## Ba3Pb2Cl10 [R-3m]
r2SCAN+rVV10 shifted to the HSE06 gap results
onset of direct absorption at 1 per μm: 5.07 eV
calculated onset above band gap: 0.13 eV
onset of direct absorption at 10 per μm: 5.34 eV
direct absorption at 589 nm: 0.00 per μm
efficiency of an ideal solar cell 0.5 μm thick by direct absorption: 0.0 %

## CoSbP [P21/c]
r2SCAN results
volume: 16.3 Å³ per atom

## Ta2Al2Sr4Li2ON8 [P21/c]
r2SCAN results
elastic constant (C11): 196 GPa
elastic constant (C12): 72.5 GPa
elastic constant (C13): 39.4 GPa
elastic constant (C22): 175 GPa
elastic constant (C23): 60.7 GPa
elastic constant (C33): 128 GPa

## SnRh2LaSb [P4/nmm]
r2SCAN results
field gradient Vzz (Sb): -4.11 ×10²¹ V/m²
field gradient's asymmetry (Sb): 0.00
quadrupole coupling size (Sb): 54.0 MHz
highest NQR line (Sb): 16.2 MHz